Simulation summary

IrGe32Si31 [P-43m, no. 215] / r2SCAN meta-GGA / formation energy from the elements: 0.03 eV per atom
In3Te4 [R-3m] / r2SCAN+rVV10 / minimum plasma frequency over all directions: 1.62 eV / ω_p (maximum over directions): 3.76 eV / unscreened plasma frequency along a: 3.76 eV / b-axis plasma frequency: 3.76 eV / ω_p,c: 1.62 eV / √⟨v_F²⟩: 8.26 10⁵ m/s
Tl9SmTe6 [I4/m, no. 87], (211) slab / r2SCAN+rVV10 (remark: perhaps lowered by a distortion) / surface energy per unit area: 0.38 J/m²
V2MoRe [Fm-3m], (110) surface / r2SCAN meta-GGA / surface energy per unit area: 3.26 J/m²
Ce4Rh12Si [Im-3m] / r2SCAN meta-GGA / volumetric mass density: 10.81 g/cm³ / formation energy with respect to competing phases: -6 meV per atom / cohesive energy E_c: 5.80 eV per atom / N(E_F): 0.94 per eV per atom
Cu8In7CrSe8S8 [C2] / r2SCANh / cell volume per atom: 22.4 Å^3/atom
LaAsTe [Pnma] / HSE06 hybrid DFT / formation energy from the elements: -1.50 eV per atom
LiAgIn2Te4 [I-4, no. 82] / the study of doping limits (r2SCAN, against HSE06's band edges) / CBM energy minus n-type Fermi-level pinning energy: 0.33 eV / lowest Fermi level attainable by p-type doping, referenced to the VBM: 0.13 eV
ZrNiPb [F-43m], (331) surface, no spin / r2SCAN+rVV10 (remark: may be polar) / surface energy per unit area: 2.11 J/m²
MgSc2Si2O8 [P21/c] / r2SCAN meta-GGA / calculated energy gap: 5.23 eV
Sr4Ge3O10 [I4/mmm] / r2SCAN meta-GGA / net magnetization: 0.00 μB per atom
Zr3NbO [Pm-3m] / r2SCAN+rVV10 / net magnetization: 0.00 μB per atom